Formula	Symmetry	Theory	me* [m₀]
Bi₄TeS₅	No. 12	r²SCAN+rVV10	0.18
LaCmO₂Br₂	No. 99	r²SCAN+rVV10	1.10
C12H5N5O2S6	P-1	r²SCAN+rVV10	6.20
Mn₃Cr₂Ge₃O₁₂ garnet	-	r²SCAN+U	0.37
Ca₂AsI	No. 166	r²SCAN+rVV10	0.45
NaLiHgSe₂ (sodium lithium mercury selenide)	No. 12	r²SCAN+rVV10	0.16
BaLuSi₄N₇	No. 186	r2SCAN	0.49
BaAcAsTe	No. 160	r²SCAN+rVV10	0.35
Cs₄IrO₅ (cesium iridium oxide)	No. 79	r2SCAN	4.50
LiSi₂BO₆	No. 4	r2SCAN	0.56
TbDyAg₂S₄ (terbium dysprosium silver sulfide)	No. 35	r2SCAN	0.51
C₂₁H₂₁ClO₃Sn	No. 146	r²SCAN+rVV10	1.30
CaLa₂MoO₆ (calcium lanthanum molybdenum oxide)	No. 14	r²SCAN+U	21.00
NaBiCr₂O₈ (sodium bismuth chromium oxide)	No. 119	r2SCAN	1.50
Ag₄(SO₄)Te	No. 198	r2SCAN	0.36
Cs₂CuICl₆	No. 139	r²SCAN+rVV10	0.22